Simulation summary

[DFT-r2SCAN] SrZr3N4 [P63/mmc]: CIELAB lightness = 71, a* value = 33, b* = 46, chroma in the CIE L*a*b* colour space = 57
[DFT-r2SCAN] Ba2Mg12Ga7 [P-3]: shear modulus μ = 12.2 GPa, Young's modulus (Y) = 33.4 GPa, Poisson ratio = 0.37, density = 3.58 g/cm^3, bulk modulus = 42.9 GPa, universal elastic anisotropy (AU) = 13